1. ZnBeSi2P4 in I-4, (110)-oriented surface, outermost layer ZnSiP2, subsurface BeSiP2, from the bulk band edges: DFT (r2SCAN) IP 5.66 eV
2. SnPF7 in P1, fluorine-site vacancy (V_F), 1a site at (0.54, 0.92, 0.87): DD-RSH-CAM (remark: further charges may be stable) charge-state transition level (1+/1-) referenced to the VBM 5.33 eV, charge-state transition level (1+/1-) under the CBM 3.07 eV